Formula  Symmetry  System  Functional  Result
wurtzite AlN  P63mc  Ti on Al's site, charge -1, 2 unpaired electrons  r2SCAN meta-GGA  on-site force constant of Ti (softest direction) 6.9 eV/Å²; on-site force constant of Ti (intermediate direction) 20.4 eV/Å²; on-site force constant of Ti (stiffest direction) 20.4 eV/Å²
cubic BAs  F-43m  interstitial Ti, charge +1, 3 unpaired electrons  GGA-PBEsol  on-site force constant of Ti (in any direction) 23.0 eV/Å²